DFT results

When Sc2CoNi [Fm-3m] is calculated with r2SCAN, the log moment slope with log volume is 1.67 and the hydrostatic bulk modulus is 105 GPa.
When Ba2SrBi2 [P-3m1] is calculated with r2SCAN+rVV10 shifted to the HSE06 gap, the refractive index at 589 nm (across c) is 3.81 and the refractive index at 589 nm (along c) is 3.99.
We ran r2SCAN on LaAgAuSi2 [I-4m2] and found that its volume is 19.6 Å³ per atom.
When Ca2Fe(BO3)2 [P-1] is calculated with r2SCAN+U, the mean electron mass is 15.00 electron masses.
When Bi2Sn2Te5 [P-3m1] is calculated with r2SCAN+rVV10, the elastic constant (C11) is 75.6 GPa, the elastic constant (C12) is 18.5 GPa, the elastic constant (C13) is 22.6 GPa, the elastic constant (C33) is 41.2 GPa, the elastic constant (C44) is 27.9 GPa and the elastic constant (C14) is -13.9 GPa.
We ran r2SCAN on Mg8Rh [I4/mmm] and found that its interband ε2 (3 eV) is 8.3 and its interband ε2 (5 eV) is 1.7.
When Sc4RuRh3 [I4/mmm] is calculated with r2SCAN, the mean Bader charge (Sc) is 1.55 e, the mean Bader charge (Ru) is -1.53 e and the mean Bader charge (Rh) is -1.55 e.
We ran r2SCAN+rVV10 on Sn(OH)Cl (tin(II) hydroxide chloride) [C2/m] and found that its distance to the next valence band is 0.35 eV.
When La2GeRuO8 [C2] is calculated with r2SCAN, the hole mass (at 3° from the normal to the ab plane) is 3.3 m_e, the hole mass (along b) is 12 m_e and the hole mass (at 3° from a) is 21 m_e.
When CaLaCu2Si2 [P-3m1] is calculated with r2SCAN, the interband ε2 (3 eV) is 8.4 and the interband ε2 (5 eV) is 7.2.
We ran r2SCAN on Ca4MgTa3N8 [R-3m] and found that its states at the Fermi level per eV per atom of its element (Ca 3d) is 0.13, its states at the Fermi level per eV per atom of its element (Ta 5d) is 0.35 and its states at the Fermi level per eV per atom of its element (N 2p) is 0.054.
When Ba2GeAsP [P2_1/m] is calculated with r2SCAN+rVV10, the band centre from the Fermi level (filled shells, As 4s) is -10.17 eV, the electrons per atom (filled shells, As 4p) is 4.4, the band centre from the Fermi level (filled shells, As 4p) is -2.03 eV, the electrons per atom (filled shells, P 3p) is 4.2 and the band centre from the Fermi level (filled shells, P 3p) is -2.67 eV.